Calculations on a Zn atom (with a share of the trapped electrons; neighbours O at 1.91, 1.94 and 2.07 Å; nearest metal In at 2.66 Å; 1.99 Å from the defect) at an O vacancy holding one H (charge -1; as H on metal; the missing O was bonded to 1 In and 3 Zn; nearest metals In at 1.6 Å, In at 1.8 Å, Zn at 2.0 Å, Zn at 3.6 Å and In at 3.9 Å) in amorphous phase of InGaZnO4 (270 K/ps quench) with r²SCAN (remark: not checked against measurements; a learned potential made the glass; metals trap two of the electrons, and in HSE06 such forms are almost never as stable as charge +1; includes a lasting rearrangement of the glass; without the cell's charged background, about 0.2 eV higher per unit of positive charge; with the core hole its sign may differ) yield a Zn 1s binding energy shift in the initial-state approximation, relative to the Zn mean in the pristine film of 1.14 eV and a change in the atom's initial-state Zn 1s binding energy on introducing the defect of 1.14 eV.

Calculations on a Zn atom (bonded to 4 O; 3.15 Å from the defect) at an O vacancy holding two H (charge 0; as two H on metals; the missing O was bonded to 4 In; nearest metals In at 1.9 Å, In at 2.4 Å, In at 2.6 Å, In at 3.5 Å and In at 3.6 Å) in amorphous In-Ga-Zn oxide (In:Ga:Zn = 2:1:1) with r²SCAN (remark: not checked against measurements; a learned potential made the glass; includes a lasting rearrangement of the glass; with the core hole its sign may differ) yield a Zn 1s binding energy shift in the initial-state approximation, relative to the Zn mean in the pristine film of -0.01 eV and a change in the atom's initial-state Zn 1s binding energy on introducing the defect of -0.09 eV.

With r²SCAN, we obtain for a Zn atom (bonded to 4 O; to 5 O without the defect; 3.98 Å from the defect) at interstitial H (charge -1; as a hydroxyl; nearest metals In at 2.4 Å, Zn at 2.5 Å, In at 2.6 Å, Zn at 2.6 Å and Ga at 3.5 Å) in a-In–Ga–Zn–O with cation ratio In:Ga:Zn = 1:1:4 (remark: not checked against measurements; a learned potential made the glass; it may ionize in a larger cell; metals trap two of the electrons, and in HSE06 such forms are almost never as stable as charge +1; without the cell's charged background, about 0.2 eV higher per unit of positive charge; with the core hole its sign may differ) a Zn 1s binding energy shift in the initial-state approximation, relative to the Zn mean in the pristine film of -0.16 eV and a change in the atom's initial-state Zn 1s binding energy on introducing the defect of -0.07 eV.

With r²SCAN, we obtain for a Zn atom (neighbours O at 1.90, 1.98 and 2.15 Å; H at 1.62 Å; nearest metal Ga at 2.63 Å; 1.62 Å from the defect) at an O vacancy holding one H (charge -1; as H on metal; the missing O was bonded to 2 In, 1 Ga and 1 Zn; nearest metals In at 2.1 Å, Zn at 2.1 Å, Ga at 2.1 Å, In at 2.2 Å and Zn at 3.3 Å) in a-In–Ga–Zn–O with cation ratio In:Ga:Zn = 2:1:3 (remark: not checked against measurements; a learned potential made the glass; metals trap two of the electrons, and in HSE06 such forms are almost never as stable as charge +1; includes a lasting rearrangement of the glass; without the cell's charged background, about 0.2 eV higher per unit of positive charge; with the core hole its sign may differ) a Zn 1s binding energy shift in the initial-state approximation, relative to the Zn mean in the pristine film of 0.95 eV and a change in the atom's initial-state Zn 1s binding energy on introducing the defect of 0.01 eV.

With r²SCAN, we obtain for a Zn atom (bonded to 4 O; 2.18 Å from the defect) at interstitial H (charge +1; as a hydroxyl; nearest metals Zn at 2.2 Å, Zn at 2.3 Å, In at 2.7 Å, In at 2.7 Å and In at 2.8 Å) in a-In–Ga–Zn–O with cation ratio In:Ga:Zn = 4:1:1 (remark: not checked against measurements; a learned potential made the glass; includes a lasting rearrangement of the glass; without the cell's charged background, about 0.2 eV higher per unit of positive charge; with the core hole its sign may differ) a Zn 1s binding energy shift in the initial-state approximation, relative to the Zn mean in the pristine film of -0.13 eV and a change in the atom's initial-state Zn 1s binding energy on introducing the defect of 0.04 eV.

Calculations on a Zn atom (bonded to 4 O; 3.74 Å from the defect) at an O vacancy (charge +2; the missing O was bonded to 4 Zn; nearest metals Zn at 2.4 Å, Zn at 2.5 Å, Zn at 2.5 Å, Zn at 2.7 Å and Zn at 3.6 Å) in amorphous gallium zinc oxide with an atomic Ga:Zn ratio of 1:5 with r²SCAN (remark: not checked against measurements; a learned potential made the glass; without the cell's charged background, about 0.2 eV higher per unit of positive charge; with the core hole its sign may differ) yield a Zn 1s binding energy shift in the initial-state approximation, relative to the Zn mean in the pristine film of 0.13 eV and a change in the atom's initial-state Zn 1s binding energy on introducing the defect of 0.18 eV.

With r²SCAN, we obtain for a Zn atom (bonded to 4 O; 2.38 Å from the defect) at interstitial H (charge +1; as a hydroxyl; nearest metals Zn at 2.4 Å, Zn at 2.5 Å, Zn at 2.6 Å, In at 2.7 Å and Zn at 2.8 Å) in amorphous In-Zn oxide (In:Zn = 1:3) (remark: not checked against measurements; a learned potential made the glass; includes a lasting rearrangement of the glass; without the cell's charged background, about 0.2 eV higher per unit of positive charge; with the core hole its sign may differ) a Zn 1s binding energy shift in the initial-state approximation, relative to the Zn mean in the pristine film of 0.37 eV and a change in the atom's initial-state Zn 1s binding energy on introducing the defect of 0.17 eV.

Calculations on a Zn atom (bonded to 4 O; 4.00 Å from the defect) at an O vacancy (charge +2; the missing O was bonded to 3 In and 1 Zn; nearest metals Zn at 1.9 Å, In at 2.3 Å, In at 2.6 Å, In at 2.7 Å and In at 3.2 Å) in amorphous indium zinc oxide with an atomic In:Zn ratio of 2:1 with r²SCAN (remark: not checked against measurements; a learned potential made the glass; without the cell's charged background, about 0.2 eV higher per unit of positive charge; with the core hole its sign may differ) yield a Zn 1s binding energy shift in the initial-state approximation, relative to the Zn mean in the pristine film of 0.34 eV and a change in the atom's initial-state Zn 1s binding energy on introducing the defect of 0.54 eV.

With r²SCAN, we obtain for a Zn atom (neighbours O at 1.99, 2.00 and 2.02 Å; H at 1.57 Å; nearest metal In at 3.06 Å; 1.57 Å from the defect) at interstitial H (charge -1; as H on metal; nearest metals Zn at 1.6 Å, In at 2.1 Å, In at 2.9 Å, In at 3.0 Å and In at 3.1 Å) in a-In–Ga–Zn–O with cation ratio In:Ga:Zn = 4:2:3 (remark: not checked against measurements; a learned potential made the glass; usually not the lowest form at this charge; without the cell's charged background, about 0.2 eV higher per unit of positive charge; with the core hole its sign may differ) a Zn 1s binding energy shift in the initial-state approximation, relative to the Zn mean in the pristine film of 0.48 eV and a change in the atom's initial-state Zn 1s binding energy on introducing the defect of 0.20 eV.

Calculations on a Zn atom (bonded to 4 O; 2.66 Å from the defect) at interstitial H (charge -1; as H on metal; nearest metals Zn at 1.7 Å, In at 1.9 Å, Zn at 2.7 Å, Ga at 2.9 Å and Zn at 3.4 Å) in a-In–Ga–Zn–O with cation ratio In:Ga:Zn = 1:1:2 with r²SCAN (remark: not checked against measurements; a learned potential made the glass; usually not the lowest form at this charge; includes a lasting rearrangement of the glass; without the cell's charged background, about 0.2 eV higher per unit of positive charge; with the core hole its sign may differ) yield a Zn 1s binding energy shift in the initial-state approximation, relative to the Zn mean in the pristine film of -0.07 eV and a change in the atom's initial-state Zn 1s binding energy on introducing the defect of -0.11 eV.

With r²SCAN, we obtain for a Zn atom (bonded to 4 O; 3.07 Å from the defect) at an O vacancy holding one H (charge +1; as H on metal; the missing O was bonded to 2 Ga and 1 Zn; nearest metals Ga at 1.8 Å, Zn at 2.0 Å, Ga at 2.5 Å, Zn at 3.1 Å and Ga at 3.3 Å) in amorphous gallium zinc oxide with an atomic Ga:Zn ratio of 2:1 (remark: not checked against measurements; a learned potential made the glass; without the cell's charged background, about 0.2 eV higher per unit of positive charge; with the core hole its sign may differ) a Zn 1s binding energy shift in the initial-state approximation, relative to the Zn mean in the pristine film of 0.43 eV and a change in the atom's initial-state Zn 1s binding energy on introducing the defect of 0.30 eV.

With r²SCAN, we obtain for a Zn atom (bonded to 4 O and 1 H; to 4 O without the defect; 1.94 Å from the defect) at interstitial H (charge -1; as H on metal; nearest metals Zn at 1.5 Å, Zn at 1.9 Å, Zn at 2.3 Å, In at 2.7 Å and Zn at 3.3 Å) in a-In–Ga–Zn–O with cation ratio In:Ga:Zn = 2:1:2 (remark: not checked against measurements; a learned potential made the glass; usually not the lowest form at this charge; includes a lasting rearrangement of the glass; without the cell's charged background, about 0.2 eV higher per unit of positive charge; with the core hole its sign may differ) a Zn 1s binding energy shift in the initial-state approximation, relative to the Zn mean in the pristine film of -0.25 eV and a change in the atom's initial-state Zn 1s binding energy on introducing the defect of -0.08 eV.

With r²SCAN, we obtain for a Zn atom (bonded to 4 O; 2.97 Å from the defect) at interstitial H (charge -1; as a hydroxyl; nearest metals Zn at 2.4 Å, Zn at 2.5 Å, Zn at 2.6 Å, Ga at 2.6 Å and Zn at 3.0 Å) in a-In–Ga–Zn–O with cation ratio In:Ga:Zn = 1:3:6 (remark: not checked against measurements; a learned potential made the glass; metals trap two of the electrons, and in HSE06 such forms are almost never as stable as charge +1; includes a lasting rearrangement of the glass; without the cell's charged background, about 0.2 eV higher per unit of positive charge; with the core hole its sign may differ) a Zn 1s binding energy shift in the initial-state approximation, relative to the Zn mean in the pristine film of 0.28 eV and a change in the atom's initial-state Zn 1s binding energy on introducing the defect of 0.30 eV.

With r²SCAN, we obtain for a Zn atom (bonded to 4 O; 3.77 Å from the defect) at an O vacancy (charge +2; the missing O was bonded to 1 Ga and 3 Zn; nearest metals Ga at 2.5 Å, Zn at 2.6 Å, Zn at 2.7 Å, Zn at 2.8 Å and Ga at 3.6 Å) in amorphous gallium zinc oxide with an atomic Ga:Zn ratio of 1:1 (remark: not checked against measurements; a learned potential made the glass; includes a lasting rearrangement of the glass; without the cell's charged background, about 0.2 eV higher per unit of positive charge; with the core hole its sign may differ) a Zn 1s binding energy shift in the initial-state approximation, relative to the Zn mean in the pristine film of 0.28 eV and a change in the atom's initial-state Zn 1s binding energy on introducing the defect of 0.16 eV.

With r²SCAN, we obtain for a Zn atom (bonded to 4 O; 3.90 Å from the defect) at an O vacancy holding two H (charge 0; as two H on metals; the missing O was bonded to 4 In; nearest metals In at 2.3 Å, In at 2.6 Å, In at 2.6 Å, In at 2.8 Å and Zn at 3.0 Å) in amorphous indium zinc oxide with an atomic In:Zn ratio of 1:2 (remark: not checked against measurements; a learned potential made the glass; with the core hole its sign may differ) a Zn 1s binding energy shift in the initial-state approximation, relative to the Zn mean in the pristine film of 0.12 eV and a change in the atom's initial-state Zn 1s binding energy on introducing the defect of 0.01 eV.

Calculations on a Zn atom (bonded to 5 O; 3.13 Å from the defect) at interstitial H (charge -1; as H on metal; nearest metals Zn at 1.7 Å, In at 1.9 Å, In at 2.9 Å, Zn at 3.1 Å and In at 3.5 Å) in a-In–Ga–Zn–O with cation ratio In:Ga:Zn = 5:1:3 with r²SCAN (remark: not checked against measurements; a learned potential made the glass; usually not the lowest form at this charge; includes a lasting rearrangement of the glass; without the cell's charged background, about 0.2 eV higher per unit of positive charge; with the core hole its sign may differ) yield a Zn 1s binding energy shift in the initial-state approximation, relative to the Zn mean in the pristine film of -0.22 eV and a change in the atom's initial-state Zn 1s binding energy on introducing the defect of 0.34 eV.